First-principles data

- defect chalcopyrite HgAl2Se4 (I-4), at 600 K: r2SCAN meta-GGA median mean free path (MFP) of heat-conducting phonons 45 nm, median group velocity of heat-carrying phonons 1.8 km/s, median lifetime of heat-carrying phonons 19 ps
- CmCl3 (#176): r2SCAN meta-GGA nearest-neighbour distance d(Cm–Cl) 2.87 Å
- YMgScSe4 (Imma): r²SCAN+rVV10 (remark: without LO-TO splitting) highest phonon wavenumber at q = 0 (without LO–TO splitting) 276 cm^-1
- FeAsO4 (#2): r²SCAN+U vibrational free energy at 50 K 76 meV/atom, vibrational free energy at 100 K 74 meV/atom, vibrational free energy at 200 K 66 meV/atom, vibrational free energy at 298 K 50 meV/atom, vibrational free energy at 600 K -33 meV/atom, vibrational free energy at 1000 K -196 meV/atom
- AgPSe2 (#19): HSE06 hybrid DFT ion-clamped dielectric constant 6.99, refractive index (RI) 2.64, n_max − n_min 0.369, reflectance in the transparent region below the gap 0.204, optical polarizability 16.2 Å³ per formula unit
- NbTaBaS6 (#143): r²SCAN+rVV10 and r²SCAN effective e33 along the optimum direction 0.72 C/m2, maximum longitudinal piezoelectric strain coefficient 16.8 pC/N, maximum shear piezoelectric charge constant 21.5 pC/N, magnitude of the hydrostatic piezoelectric coefficient dh 24.0 pC/N, piezoelectric voltage constant g33 maximized over crystal orientation 113 mV m/N, square of the maximum thickness-mode electromechanical coupling factor 9.5 %
- Mn3As2O8 (#14): r²SCAN+U vibrational free energy at 50 K 68 meV/atom, vibrational free energy at 100 K 66 meV/atom, vibrational free energy at 200 K 56 meV/atom, vibrational free energy at 298 K 38 meV/atom, vibrational free energy at 600 K -53 meV/atom, vibrational free energy at 1000 K -228 meV/atom
- 3R-ScCuO2: r2SCAN meta-GGA average phonon frequency of the Cu atoms 154 cm^-1, average phonon frequency of the Sc atoms 271 cm^-1, average phonon frequency of the O atoms 457 cm^-1